Computed values

[optB88-vdW] Sn2InAu2Sb in P-4m2, #115: calculated band gap Eg = 0.00 eV
[SCAN] Ta2ZrHfSi2 in I4mm, #107: calculated band gap Eg = 0.00 eV
[DFT-r2SCAN] Sn2Sc6C in Fm-3m, #225, at the lattice parameters of Sc6Sn2O: calculated band gap Eg = 0.00 eV
[PBE0] InZn3YO6 in R3m, #160: calculated band gap Eg = 3.13 eV
[SCAN] BaAu2Sn2 in I4/mmm, +1.5% shear strain between [110] and [001]: calculated band gap Eg = 0.00 eV
[DFT-HSE06] Ti2IrNiCu2Al2 in P-4m2: calculated band gap Eg = 0.00 eV
[HISS] V4N3 in I4/mmm: calculated band gap Eg = 0.00 eV
[DFT-r2SCAN] TiMoHfN3 in P-3m1, #164: calculated band gap Eg = 0.00 eV